DFT results

reaction CrO<sub>2</sub>(OH)<sub>2</sub>(g) + e⁻ → CrO<sub>2</sub>(OH)⁻(g) + OH(g)
functional: B2GP-PLYP-D3(BJ)//ωB97X-D3(BJ)
remark: not checked against measurements; the double hybrid and the other functionals disagree
thermochemical threshold energy at 0 K: 2.34 eV

gas-phase dissociative electron attachment e⁻ + GeMe3(NCO) → GeMe2(NCO)⁻ + CH3
functional: PBE0-D3(BJ)//ωB97X-D3(BJ)
remark: not checked against measurements
thermochemical threshold energy at 0 K: 1.36 eV